Q: What does PBEsol give for RhNi3Th4 (#11)?
A: The formation enthalpy is -0.52 eV atom⁻¹.

Task: estimate the HSE06 result for germanium(IV) oxide (#62).
Answer: formation enthalpy -1.61 eV atom⁻¹
Experiment gives GeO2 (phase not stated) a formation enthalpy of -138.7 kcal/mol, or -2.005 eV/atom (crystalline).

Q: What does HSE06 give for NdNaTe2 (#141) (remark: 4f levels left out)?
A: The computed bandgap is 1.58 eV.

Task: estimate the r2SCAN+U+rVV10 result for CsTiCl4 (P4/mmm).
Answer: density ρ 2.85 g/cm3 and energy relative to competing phases 121 meV per atom